According to r2SCAN meta-GGA, a neutral vacant Si site (site 1 of 3) in Ca2Rh3AlSi4 in P-4m2, #115 (30-atom cell, μ_i = μ_i(pure element)) has an energy of formation of 1.6 eV.
At the r2SCAN+D3(BJ) level, Pt2S3Se in C2/m, #12 (remark: doubtful) shows an electron effective mass of 0.59 m0.
According to r2SCAN+rVV10, ZrPdAs in P63/mmc has a calculated HOMO-LUMO gap of 0.000 eV.
At the r2SCAN meta-GGA level, Ru4Ni in Immm, #71 shows a ΔH_f of 0.1 eV atom⁻¹.
At the DFT (PBEsol) level, a neutral Si antisite on the Ni site in orthorhombic NiSi in Pnma, #62 (32 atoms per supercell) shows a density of states within about 0.4 eV of the Fermi energy of 0.332 states/eV per atom.
According to DFT (PBEsol), a (11-20)-oriented surface of Ga2Al2NP3 in P3m1, #156 (9.2-Å-thick slab) has an electron affinity χ of 3.9 eV.
According to r2SCAN+D3(BJ), a Sb atom occupying a Te lattice site in ZrNbSe2Te2 in P2/m, #10 (1 of 8 replaced) has an a of 6.450 Å, a unit-cell parameter b of 3.688 Å, a unit cell dimension c of 6.564 Å, a mean dopant–neighbour distance over the 3 closest atoms of 2.855 Å and a change in average atomic volume of -0.744 %.
At the r2SCAN+SOC level, a (010)-oriented surface of Cd3Se2Te in Imm2, #44 (13.2-Å-thick slab) shows an IP of 5.5 eV.
At the DFT (PBEsol) level, a (10-10)-oriented surface of MgNi in P63/mmc, #194 (8.6-Å-thick slab) shows a surface energy of 1.6 J m⁻².
According to DFT (PBEsol), Mo substituting for Bi in Ta3Bi2S6 in P63/mcm (1 in 8) has a spin polarisation near the Fermi level of 6.22 %.
At the DFT (PBEsol) level, a (110)-oriented surface of TaFe4Al3 in P4/mmm, #123 (4.1-Å-thick slab) shows a density of states within about 0.2 eV of the Fermi energy of 1.018 states/eV per atom and a largest atomic spin magnetic moment of 2.098 μB.
According to r2SCAN meta-GGA, a (001) film of Au2Ga5 (about 10 Å thick (on the ordered crystal's own axes), with Cu for the outermost Au) has an E_vac − E_F of 4.3 eV.
According to PBEsol+SOC, a (110)-oriented surface of Mn2CoZn in F-43m, #216 (4.0-Å-thick slab) has a largest atomic spin magnetic moment of 3.750 μB and a maximum on-site orbital magnetic moment (absolute value) of 0.060 μB.
According to rSCAN, neutral Li at an interstitial site in Ba3TiFe2O9 in P-3m1, #164 (30 atoms per supercell) has a total spin magnetic moment of the cell of 17 μB and a largest atomic spin magnetic moment of 3.561 μB.
According to r2SCAN meta-GGA, a Bi atom occupying a Ti lattice site in TiS in P63/mmc, #194 (1 of 18 replaced) has an a of 3.316 Å, a unit cell dimension c of 6.489 Å, a mean dopant–neighbour distance over the 6 closest atoms of 2.697 Å and a change in average atomic volume of 4.224 %.
According to HISS, the (101) surface of VWSn in I4/mmm (12.5 Å film) has an E_vac − E_F of 3.9 eV.
At the r2SCAN+rVV10 level, the (11-20) surface of AuCoO2 in R-3m (4.3 Å film) shows a largest atomic spin magnetic moment of 2.645 μB.
According to rVV10, a neutral vacant S site (site 8 of 8) in Hf2ZrTiS8 in P3m1, #156 (36-atom cell, μ_i = μ_i(pure element)) (remark: doubtful) has an energy of formation of 4.0 eV.
At the DFT (PBEsol) level, a Re atom occupying a Sr lattice site in antiferrodistortive SrTiO3 (1 of 8 replaced) (remark: doubtful: the moment doesn't fit the electron count, so bands are partly filled on this k-mesh) shows a total spin magnetic moment of the cell of 2.562 μB and a largest atomic spin magnetic moment of 1.177 μB.
According to r2SCAN+rVV10, Cd substituting for Si (6-fold site) in BaSi4O9 in P-6c2 (1 in 8) has a total spin magnetic moment of the cell of 2 μB and a largest atomic spin magnetic moment of 0.241 μB.
At the PET-MAD-S 1.6+D3(BJ) (machine-learned potential) level, an As atom occupying a C lattice site in Y2CSe in P63/mmc, #194 (1 of 8 replaced) shows an energy of substitution of -1.8 eV.
According to DFT (PBEsol), a Br atom occupying a Fe lattice site (4-fold site) in Fe3O4 in Fd-3m, #227 (1 of 12 replaced) has a density of states within about 0.4 eV of the Fermi energy of 0.794 states/eV per atom, a spin polarisation near the Fermi level of -72.93 %, a total spin magnetic moment of the cell of 28.87 μB and a largest atomic spin magnetic moment of 3.634 μB.
At the MACE-MPA-0 (machine-learned potential) level, Ni2Pt2Al5Si3 in Fmm2, #42 shows a K_0 of 136 GPa.
According to OFR2, a Bi atom occupying a Ge lattice site (site 4 of 5) in SnGe5 in P63mc, #186 (1 of 40 replaced) (remark: doubtful: it includes the strain energy of another functional's geometry) has an energy of substitution of 0.8 eV.